According to PBEsol, ordered Ga1.5Al0.5NP in Cm, No. 8 (remark: without LO-TO splitting) has a maximum zone-center phonon frequency (no LO-TO splitting) of 656 1/cm. According to SevenNet-0 (machine-learned potential), Al2 N1 P1 in R-3m, No. 166 (remark: without LO-TO splitting) has a maximum zone-center phonon frequency (no LO-TO splitting) of 357 1/cm. According to PBE, S1 Se5 Zn6 in Cm, No. 8 (remark: without LO-TO splitting) has a maximum zone-center phonon frequency (no LO-TO splitting) of 280 1/cm. At the MACE-MPA-0 (machine-learned potential) level, B1 Co1 Fe1 in Pbcm, No. 57 (remark: without LO-TO splitting) shows a maximum zone-center phonon frequency (no LO-TO splitting) of 535 1/cm. According to MACE-MPA-0 (machine-learned potential), ordered In0.2Ga0.8As in R3m, No. 160 (remark: without LO-TO splitting) has a maximum zone-center phonon frequency (no LO-TO splitting) of 250 1/cm. At the PBE level, N2 Nb1 Ti1 in P-6m2, No. 187 (remark: without LO-TO splitting) shows a maximum zone-center phonon frequency (no LO-TO splitting) of 612 1/cm. According to PBE, SnSiO4 in C2 (remark: without LO-TO splitting) has a maximum zone-center phonon frequency (no LO-TO splitting) of 1088 1/cm. According to LDA, Bi2 Sb4 Se6 Te3 in C2/m, No. 12 (remark: without LO-TO splitting) has a maximum zone-center phonon frequency (no LO-TO splitting) of 185 1/cm. At the EAM (force field) level, Pd3 Pt2 in Immm, No. 71 (remark: without LO-TO splitting) shows a maximum zone-center phonon frequency (no LO-TO splitting) of 196 1/cm. At the PET-OMAD-S+D3(BJ) (machine-learned potential) level, S6 Sn2 Ti1 in C2/m, No. 12 (remark: without LO-TO splitting) shows a maximum zone-center phonon frequency (no LO-TO splitting) of 355 1/cm. According to MACE-MPA-0 (machine-learned potential), Cu1 Se2 Zn1 in R3m, No. 160 (remark: without LO-TO splitting) has a maximum zone-center phonon frequency (no LO-TO splitting) of 194 1/cm. According to PBEsol, Te8 Ti1 W1 in P422, No. 89 (remark: without LO-TO splitting) has a maximum zone-center phonon frequency (no LO-TO splitting) of 242 1/cm.